Calculated properties

vdW-DF2 run on Pt3SeS5, Cu substituting for Pt (next to 6 S) in a sheet, 1 in 9 (remark: doubtful: it includes the strain energy of another functional's geometry) finished: substitution energy = 1.78 eV
DFT-PBEsol run on Ba2WO3F4 (space group Cc, No. 9) finished: calculated widest gap near the Fermi level = 3.827 eV, calculated gap between filled and empty levels = 3.827 eV
DFT (LDA) run on TiNbWAl (space group F-43m, No. 216), neutral antisite W on the Ti sublattice, 32-atom cell finished: density of states within about 0.4 eV of the Fermi level = 0.828 states/eV per atom
DFT-HSE06 run on Mg3ZnS3Te (space group Pmm2, No. 25) finished: lattice constant a = 4.087 Å, lattice constant b = 4.135 Å, lattice constant c = 11.46 Å, density = 3.103 g/cm³, mean distance to the nearest neighbour = 2.469 Å, mean distance from S to its 4 nearest neighbours = 2.455 Å
vdW-DF-cx run on RbKMgCl4 (space group I4mm, No. 107), Bi replacing Mg, 1 in 5 finished: net spin moment of the cell = 1 μB, largest spin moment on one atom = 0.670 μB
DFT-HSE06 run on Ti2VPt (space group Ama2, No. 40) finished: formation energy = -0.67 eV per atom
HISS run on LaIr2Ge2 (space group P4/nmm, No. 129), neutral Ge monovacancy (5-fold site), 30-atom cell finished: density of states within about 0.4 eV of the Fermi level = 0.393 states/eV per atom
DFT-PBEsol run on La2Ru3Co (space group R-3m), neutral La-on-Co antisite, 24-atom cell finished: mean outward shift of the defect site's first shell of neighbours = 0.127 Å, largest shift of a host atom = 0.143 Å
HISS+SOC run on NaAg2TlSe2 (11-20) (space group P-3m1, No. 164), 8.9 Å film finished: calculated smallest direct gap = 1.679 eV
rMS-RPBEl run on Nb4NiAs (space group P4/mcc, No. 124), Ta replacing Nb, 1 in 16 finished: density of states within about 0.4 eV of the Fermi level = 0.836 states/eV per atom
SevenNet-0 (machine-learned potential) run on Sc2CuAgO4 (space group C2/m, No. 12) finished: shear modulus (Hill average) = 36.10 GPa, Young's modulus (Hill average) = 98.90 GPa, highest zone-centre vibration of the computed cell = 667.2 cm⁻¹, energy of mixing from ScCuO2 and ScAgO2 in the P63/mmc structure = 16.42 meV/atom, Poisson's ratio (Hill average) = 0.370, longitudinal speed of sound in a polycrystal = 5.943 km/s
PBEsol+DMFT run on Fe3Co3Ni2 (space group Fmmm, No. 69) finished: calculated band gap = 0.00 eV
DFT-PBEsol run on Sc2Co3In (space group P63/mmc, No. 194) finished: density = 7.039 g/cm³, mean distance to the nearest neighbour = 2.548 Å, lattice constant a = 5.076 Å, lattice constant c = 8.068 Å, mean distance from In to its 6 nearest neighbours = 2.575 Å
mBEEF run on MgBi2O6 (space group P42/mnm, No. 136), Pb replacing Bi, 1 in 8 (remark: doubtful: it includes the strain energy of another functional's geometry) finished: substitution energy = 1.74 eV
DFT-HSE06 run on Ba2LuTaO6 (space group Fm-3m), Y substituting for Ba, 1 in 8 finished: calculated widest gap near the Fermi level = 4.968 eV, calculated gap between filled and empty levels = 0.000 eV
DFT-PBEsol run on α-NiS (space group P63/mmc), (10-10) surface, 11.8 Å film finished: work function = 5.39 eV